## AsGa<sub>3</sub>P<sub>2</sub> (space group P6<sub>3</sub>mc, hexagonal)
TM results
remark: doubtful: it includes the strain energy of another functional's geometry
energy of formation: -0.33 eV/atom

## SrSn2As2 (space group R-3m)
PET-MAD-S 1.6 (machine-learned potential) results
energy of formation: -0.62 eV/atom

## Ti-Hf-V-In compound Ti<sub>6</sub>HfV<sub>2</sub>In<sub>3</sub> (space group Cmmm, orthorhombic)
DFT (PBEsol) results
energy of formation: -0.11 eV/atom

## NbFeP (niobium iron phosphide) (space group F-43m, cubic)
PET-OMat-S+D3(BJ) (machine-learned potential) results
energy of formation: -0.72 eV/atom

## MnFePt4Ni4 (space group P2/m)
SevenNet-0 (machine-learned potential) results
remark: not the ground state
energy of formation: 0.06 eV/atom

## Nb-V-Mo compound NbVMo<sub>2</sub> (space group P4/mmm, tetragonal)
MACE-MPA-0 (machine-learned potential) results
energy of formation: -0.08 eV/atom

## K<sub>3</sub>AgO<sub>2</sub> (potassium silver oxide) (space group Ibam, orthorhombic)
MACE-MPA-0 (machine-learned potential) results
energy of formation: -1.01 eV/atom

## Al<sub>2</sub>O<sub>7</sub>SW<sub>2</sub> (space group Imm2, orthorhombic)
AM05 results
energy of formation: -2.02 eV/atom

## ordered La<sub>2</sub>Ti<sub>2</sub>Si<sub>0.5</sub>Ge<sub>0.5</sub>O<sub>9</sub> (space group Cm, monoclinic)
DFT (PBEsol) results
energy of formation: -3.18 eV/atom

## W-Fe compound W<sub>3</sub>Fe (space group Fm-3m, cubic)
RPA@PBEsol results
remark: not the ground state; doubtful: it includes the strain energy of another functional's geometry
energy of formation: 0.22 eV/atom

## IrAg7 (space group Fm-3m)
HSE06 hybrid DFT results
energy of formation: 0.20 eV/atom

## Pt-Cu-Zn compound PtCuZn (space group I4mm, tetragonal)
DFT (PBEsol) results
energy of formation: -0.29 eV/atom

## CHf<sub>2</sub>N<sub>3</sub>Zr<sub>2</sub> (space group Cmmm, orthorhombic)
r2SCAN meta-GGA results
energy of formation: -1.76 eV/atom

## BaPbF<sub>6</sub> (barium lead fluoride) (space group R-3m, rhombohedral)
DFT (PBEsol) results
energy of formation: -2.71 eV/atom

## AgIrS<sub>2</sub> (silver iridium sulfide) (space group R-3m, rhombohedral)
DFT (PBEsol) results
energy of formation: -0.31 eV/atom

## Ga<sub>7</sub>NP<sub>6</sub> (space group I-4m2, tetragonal)
DFT (PBEsol) results
energy of formation: -0.34 eV/atom